the gas-phase dissociation ReOF2 → ReF2 + O | PBE0-D3(BJ)//ωB97X-D3(BJ) (remark: not checked against measurements) | ΔE$_{diss}$(0 K): 6.56 eV
gas-phase dissociation GeMeI3 → GeI3 + CH3 | r2SCAN-D4//ωB97X-D3(BJ) (remark: not checked against measurements) | ΔE$_{diss}$(0 K): 2.65 eV
reaction YHCl$_{2}$(g) → YCl$_{2}$(g) + H(g) | CCSD(T)//ωB97X-D3(BJ) (remark: not checked against measurements) | ΔE$_{diss}$(0 K): 3.02 eV
cleavage of the SeH–SH bond in gas-phase SeH(SH) | PBE0-D3(BJ)//ωB97X-D3(BJ) (remark: not checked against measurements) | ΔE$_{diss}$(0 K): 2.40 eV
gas-phase dissociation LaCl2(NHMe) → LaCl(NHMe) + Cl | r2SCAN-D4//ωB97X-D3(BJ) (remark: not checked against measurements) | ΔE$_{diss}$(0 K): 5.37 eV
reaction GeH$_{2}$Cl$_{2}$(g) → GeH$_{2}$Cl(g) + Cl(g) | CCSD(T)//ωB97X-D3(BJ) (remark: not checked against measurements) | ΔE$_{diss}$(0 K): 4.08 eV
the gas-phase dissociation ZrH2Cl → ZrHCl + H | B2GP-PLYP-D3(BJ)//ωB97X-D3(BJ) (remark: not checked against measurements; a structure keeps a stray imaginary mode) | ΔE$_{diss}$(0 K): 3.07 eV
gas-phase dissociation InMe2Ph → InMe2 + Ph | r2SCAN-D4//ωB97X-D3(BJ) (remark: not checked against measurements) | ΔE$_{diss}$(0 K): 2.87 eV